Simulation summary

r²SCAN+rVV10 predicts that Si(111), with one H on each top Si atom, after adsorbing 5.2 HCl per nm² (1.15 nm² cell) (remark: a rebuilt layer, which a real surface needn't reach) has a mean Bader charge of added H bonded to 1 Si of -0.66 e and a d(H-Si), mean for added H bonded to 1 Si of 1.484 Å.
RPBE at r²SCAN's lattice predicts that the Oᵢ–Ge_Si center in α-quartz SiO₂ (charge -1, C1 symmetry, atom: the defect's O, with 1 Si, 1 Ge and 1 O as neighbours) has a largest wavenumber from the one-atom partial Hessian (rest of the lattice frozen) of 564 cm⁻¹.
r²SCAN with a full core hole gives the mean spectrum of 8 random O atoms in amorphous In-Ga-Zn oxide (In:Ga:Zn = 2:1:2) (defect-free, quenched sample 2, 1 eV broadening, energy scale calibrated to ZnO's measured peak) (remark: such values missed their lab check; a learned potential made the glass) an oxygen K-edge XAS onset (0.25 Mb cross-section threshold) of 531.70 eV, an absorption-weighted mean photon energy ⟨E⟩ at the O K edge from 528 to 548 eV of 538.43 eV, an energy position of peak 1 of 2 in the O K-edge X-ray absorption near-edge structure of 533.9 eV and a position of the 2nd of 2 oxygen K-edge absorption peaks of 537.1 eV.
r²SCAN gives an O atom (bonded to 2 Ga and 1 Zn; 3.25 Å from the defect) at an O vacancy holding one H (charge -1; as H on metal; the missing O was bonded to 1 In, 1 Ga and 2 Zn; nearest metals Ga at 1.2 Å, Ga at 1.7 Å, Ga at 2.8 Å, Zn at 3.0 Å and In at 3.3 Å) in amorphous phase of InGaZnO₄ (3 K/ps quench) (remark: such values missed their lab check; a learned potential made the glass; it may ionize in a larger cell; metals trap two of the electrons, and in HSE06 such forms are almost never as stable as charge +1) a ¹⁷O NMR quadrupolar coupling parameter C_Q of 5.12 MHz and an electric field gradient asymmetry parameter of 0.48.
rev-vdW-DF2 predicts that CH₃NH₂* on Si-terminated NiSi₂(111) has a shortest adsorbate-to-substrate N–Si bond distance of 1.98 Å, a C–H bond length in the adsorbate of 1.10 Å, a C–N bond length in the adsorbate of 1.49 Å and a N–H bond length in the adsorbate of 1.03 Å.
r²SCAN predicts that Ca,O-codoped wurtzite AlN with 8.33% of the cation sites occupied by Ca and 8.33% of the anion sites by O (cell and ions relaxed to zero stress, one Al₄₄Ca₄N₄₄O₄ SQS cell, single ferroelectric domain) (remark: not checked against measurements) has an elastic stiffness constant C11 of 355 GPa, an elastic stiffness constant C12 of 138 GPa, an elastic stiffness constant C13 of 108 GPa, an elastic stiffness constant C33 of 319 GPa and an elastic stiffness constant C44 of 108 GPa.
LC-ωPBE-D3(BJ)/SMD//B3LYP-D4 predicts that Si–O bond cleavage in SiF₃-OB(OH)₂ (a borosilicate glass cluster model) by HF₂⁻ in aqueous solution (3 added explicit waters, c(etchant) = 1 mol/L, along the associative path) (remark: this method missed its lab check; the change with temperature is unreliable) has a per-bond log10 TST rate (rate in s⁻¹) for 1 M etchant at T = 80 °C of 8.1.
r²SCAN+rVV10 predicts that isolated yttrium atom on a free-standing hexagonal BN monolayer with a single boron vacancy (at the saddle point for penetration through the sheet) has a d_⊥ from the sheet mid-plane of 0.12 Å, a Bader charge on the Y atom of 2.03 e, an Y magnetic moment (Hirshfeld) of 0.00 μ_B, a total magnetic moment of 0 μ_B, a d_min(Y–N) of 2.05 Å and a d_min(Y–B) of 2.64 Å.
HSE06 predicts that the Hᵢ defect in corundum (Al₂O₃) (net magnetization 0 μB (q = +1), 1 μB (q = 0)) (remark: one charge is never the lowest (negative U); one vibration describes it poorly; from an extrapolated curve; such values missed their lab check) has a Huang–Rhys factor S for relaxation in charge state 0 from the geometry of charge state +1 of 58.
rev-vdW-DF2 gives α-alane (AlH₃) an energy of a Fd3̄m polymorph relative to this structure of 0.024 eV atom⁻¹ and an energy of a Cmcm polymorph relative to this structure of 0.012 eV atom⁻¹.
transition-state theory on ωB97M-V//r²SCAN+rVV10 gives (cyclopentadienyl)trimethoxohafnium adsorbed on OH-terminated amorphous HfO₂ (6.7 OH nm⁻²) (at a gas pressure of 10 Pa, in a 1.19 nm² simulation cell) (remark: not checked against measurements; one patch of a glass that a learned potential made) a log10 of the equilibrium site occupancy (fraction of sites) by the intact molecule at 250 °C, neglecting reactions of 0.0.
ωB97M-V//ωB97X-D3(BJ) predicts that the reactant complex of the gas-phase abstraction Pt(MeCp)(CH3)3 + OH → Pt(MeCp)(CH2)(CH3)2 + H2O (doublet state) (remark: not checked against measurements) has a H_rel (298 K, separated reactants as zero) of -17.4 kJ/mol.
transition-state theory on r²SCAN+rVV10 predicts that the reaction HfCp(NMe2)3 → Hf(C5H5)(NMe2)2* + NMe2* (HfCp(NMe2)3 = (cyclopentadienyl)tris(dimethylamido)hafnium) at a full inhibitor layer of benzenethiol (bound by PhSH → C6H5* + S* + ½ H2; 1.9 per nm²) on clean Ru(0001) surface (at a gas pressure of 10 Pa, in a 1.57 nm² simulation cell) (remark: not checked against measurements; from a constrained structure, not a true saddle; the inhibitors move aside, over an unknown barrier; with estimated vibrations) has a log10 of the forward prefactor in s⁻¹ at 250 °C, with the adsorbed state as the initial state of 8.4 and a log10 of the first-order rate constant for reaction of the adsorbed species, in s⁻¹, at 250 °C of -8.9.
r²SCAN+rVV10 with spin–orbit coupling predicts that the In adatom defect in free-standing monolayer phosphorene (remark: depends on the cell's size; a carrier spreads over the cell; such values missed their lab check) has a transition level ε(+1/0) measured from the VBM of 0.59 eV, a donor ionization energy (+1/0) of 0.44 eV and a charge-state transition energy E(+1/0) on the absolute vacuum scale of -4.61 eV.
PBE0-D3(BJ) on r²SCAN+rVV10 geometries gives the reaction Mg-O + H2O → Mg-OH + H-O of one molecule with one Mg-O bond in CaMgSi₂O₆ in non-crystalline form (site-averaged over 3 representative bonds) (remark: barely checked against measurements; a learned potential made the glass; probably about 0.2 eV too low, to judge by coupled cluster on molecules; the search is unsure in glasses with a metal; at some sites the attacked bond doesn't fully break) a transition state energy E_TS (referenced to the free gas and pristine glass) of 0.85 eV.
r²SCAN gives the Kᵢ defect in monoclinic ZrO₂ (at the energy minimum of the migration path) (remark: a rival form or path lies close; not checked against measurements) a relaxation volume of the defect with charge +1, electron chemical potential at the VBM of 15.8 Å^3 and a V_rel (q = +1, E_F = CBM) of 15.9 Å^3.
r²SCAN + T-matrix and Boltzmann transport predicts that the In_C defect in 4H-SiC (4H polytype, C(h) site, q = -1, no phonon-carrier scattering, defect concentration 1×10²⁰ cm⁻³) (remark: this method missed its lab check on dopants that give free carriers; the defect's scattering is probably a little low) has a mean phonon scattering rate at 2 THz due solely to defect-induced IFC changes of 0.22 ns⁻¹, a mean phonon scattering rate at 3 THz due solely to defect-induced IFC changes of 1.1 ns⁻¹, a mean phonon scattering rate at 4 THz due solely to defect-induced IFC changes of 4.0 ns⁻¹, a mean phonon scattering rate at 6 THz due solely to defect-induced IFC changes of 46 ns⁻¹, a mean phonon scattering rate at 8 THz due solely to defect-induced IFC changes of 210 ns⁻¹ and a mean phonon scattering rate at 12 THz due solely to defect-induced IFC changes of 130 ns⁻¹.
scalar-relativistic ωB97M-V predicts that an isolated pair of neutral K and Rb atoms (lowest electronic state found, head-on collision, by centre-of-mass energy) (remark: not checked against measurements) has a r_min(E = 1000 eV) of 0.546 Å and a r_min(E = 3000 eV) of 0.3735 Å.
harmonic transition-state theory on optB88-vdW//rev-vdW-DF2 gives the reaction MoCp(CO)* → Mo(CO)* + (Cp)* on Mo(110) (remark: the same calculation in rev-vdW-DF2 missed its lab check on barriers) a base-10 logarithm of the per-site reverse rate constant in s⁻¹ at 300 °C and unit coverages of 6.7.
r²SCAN predicts that an O atom (bonded to 1 In, 2 Ga and 1 Zn at 1.88 to 2.41 Å) in amorphous multicomponent oxide with In, Ga and Zn cations in a mole ratio of 1:4:1 (pristine structure from quench run 1) (remark: such values missed their lab check; a learned potential made the glass) has a ¹⁷O NMR quadrupolar coupling parameter C_Q of -3.56 MHz and an electric field gradient asymmetry parameter of 0.44.
binary-encounter-Bethe (BEB) theory on Hartree-Fock orbitals with an ωB97M-V threshold predicts that gaseous SnHMe3 (name: hydridotrimethyltin) (remark: not checked against measurements) has a total ionisation cross section σ_ion for 70 eV electrons of 13.6 Å², a total ionisation cross section σ_ion for 100 eV electrons of 12.9 Å², a total ionisation cross section σ_ion for 200 eV electrons of 9.87 Å², a total ionisation cross section σ_ion for 500 eV electrons of 5.61 Å² and a total ionisation cross section σ_ion for 1000 eV electrons of 3.35 Å².
PBE0-D3(BJ)//ωB97X-D3(BJ) gives the gas-phase dissociation NbO(OMe) → Nb(OMe) + O (remark: not checked against measurements) a bond dissociation energy at 0 K of 7.26 eV.
r²SCAN+rVV10 + harmonic transition-state theory on rescaled r²SCAN geometries and vibrations gives C interstitial migration in Ni₂Si [Pnma] (along [010], the fastest diffusion direction, p(CH₄) = p(H₂) = 1 bar, assuming a dilute solution and no compound formation) (remark: not checked against measurements) a log10 P (permeability in atoms/m/s, T = 100 °C) of -34.1, a log10 P (permeability in atoms/m/s, T = 400 °C) of -6.7 and a log10 P (permeability in atoms/m/s, T = 800 °C) of 6.3.
BEEF-vdW on rev-vdW-DF2 geometries predicts that an ordered monolayer of the thiol C6HF5S (R-SH → RS* + H*, R = pentafluorophenyl, H* on a surface anion) on adsorbate-free Cu₂O(111) (molecules packed at 3.23 per nm², 2 to a cell) (remark: not checked against measurements; a non-stoichiometric surface may be more stable; the molecules pull a cation off the surface, and may etch it) has a per-molecule reaction energy ΔE_r (from the uncoated surface and gaseous reactant, ΔE_r < 0 favorable) of -1.89 eV.
HSE06 ΔSCF on r²SCAN geometries predicts that an O atom (of a hydroxyl; neighbours Zn at 1.99 Å (which has 4 O), Zn at 2.02 Å (4 O), Zn at 2.14 Å (4 O); H at 0.966 Å; 0.97 Å from the defect) at interstitial H (charge -1; as a hydroxyl; nearest metals Zn at 2.5 Å, Zn at 2.5 Å, Zn at 2.5 Å, Ga at 3.2 Å and Ga at 3.2 Å) in amorphous multicomponent oxide with In, Ga and Zn cations in a mole ratio of 1:2:1 (remark: a learned potential made the glass; metals trap two of the electrons, and in HSE06 such forms are almost never as stable as charge +1; includes a lasting rearrangement of the glass; without the cell's charged background, about 0.2 eV higher per unit of positive charge) has a ΔE_B(O 1s) with respect to the pristine-film O average of 1.62 eV.
ωB97M-V//ωB97X-D3(BJ) predicts that gaseous YCl2(NEtMe) (name: dichloro(ethylmethylamido)yttrium) has a weight of N-centered 2p orbitals in the vertical-ionization hole orbital of 68 %, a weight of H-centered 1s orbitals in the vertical-ionization hole orbital of 18 %, a weight of Y-centered 4d orbitals in the vertical-ionization hole orbital of 7 % and an RMS radius of the orbital vacated by vertical ionization of 1.5 Å.
ωB97M-V//ωB97X-D3(BJ) predicts that the gas-phase dissociative electron attachment e⁻ + AsH2(vinyl) → AsH(vinyl) + H⁻ (remark: not checked against measurements) has a reaction threshold energy from thermochemistry at 0 K of 2.18 eV.
transition-state theory on rev-vdW-DF2//r²SCAN+rVV10 (no better than guessing on published processes) predicts that the initial uptake of Ge2H6 with no inhibitor on 2×1 reconstruction of Si(100) saturated with one Cl per dimer atom, compared against amorphous SiO₂ carrying 4.1 OH per nm² (precursor partial pressure 10 Pa) (remark: this method missed its lab check on sticking probabilities; first steps on ideal surfaces, not a film's selectivity; one patch of a glass that a learned potential made; the limits are for a further step that takes 1 s or no time; the slab has a lower form; this approach missed its lab check on selectivity; uptake on Cl-terminated Si may be too low) has a lower limit of log₁₀[r_uptake(Cl-terminated Si)/r_uptake(SiO₂)] at 400 °C of -8.7, a lower limit of log₁₀[r_uptake(Cl-terminated Si)/r_uptake(SiO₂)] at 500 °C of -9.3, a lower limit of log₁₀[r_uptake(Cl-terminated Si)/r_uptake(SiO₂)] at 600 °C of -9.8, an upper bound on log10 of the ratio of the uptake rate on Cl-terminated Si to that on SiO₂ at 400 °C of -0.7, an upper bound on log10 of the ratio of the uptake rate on Cl-terminated Si to that on SiO₂ at 500 °C of -0.6 and an upper bound on log10 of the ratio of the uptake rate on Cl-terminated Si to that on SiO₂ at 600 °C of -0.5.
LAK ΔSCF on r²SCAN geometries gives an O atom (neighbours Ga at 1.90 Å (which has 5 O), In at 2.10 Å (6 O), In at 2.13 Å (5 O), Ga at 2.24 Å (5 O); 3.43 Å from the defect) at an O vacancy holding one H (charge +1; as H on metal; the missing O was bonded to 1 In and 2 Ga; nearest metals Ga at 1.8 Å, In at 2.0 Å, Ga at 2.7 Å, Ga at 3.0 Å and In at 3.2 Å) in amorphous In-Ga oxide (In:Ga = 1:1) (remark: not checked against measurements; a learned potential made the glass; without the cell's charged background, about 0.2 eV higher per unit of positive charge) a ΔE_B(O 1s) with respect to the pristine-film O average of -0.08 eV.
PBEsol gives wurtzite AlN alloyed with Sc at 41.7% of the cation sites ((0001) growth plane, -1% biaxial strain, one quasi-random Al₂₈Sc₂₀N₄₈ simulation cell, free of domain walls) (remark: not checked against measurements; functionals disagree widely) an e33 of 2.64 C/m².
ωB97M-V/C-PCM//B3LYP-D4 predicts that Si-O scission by HF (aqueous, HSQ cluster model SiH(OSiH₃)₂-OSiH₃) (3 added explicit waters, c(etchant) = 1 mol/L, along the associative path) (remark: this method missed its lab check) has a Gibbs free energy barrier at 25 °C (largest rise from the reactants or any preceding minimum) of 70.8 kJ/mol and a per-bond log10 TST rate (rate in s⁻¹) for 1 M etchant at T = 25 °C of 0.4.
transition-state theory on ωB97M-V//PBE0-D3(BJ) gives the gas-phase reaction RuCp(dmpd) + NH3 → Ru(dmpd)(NH2) + CpH (dmpd: 2,4-dimethylpentadienyl) (remark: not checked against measurements; the saddle lies below the separated products; the barrier from the reactants' complex may be much higher) a log10(k_obs/s⁻¹) under pseudo-first-order conditions, 100 Pa co-reactant, 200 °C of -20.9, a log10(k_obs/s⁻¹) under pseudo-first-order conditions, 100 Pa co-reactant, 300 °C of -16.9 and a log10(k_obs/s⁻¹) under pseudo-first-order conditions, 100 Pa co-reactant, 400 °C of -14.1.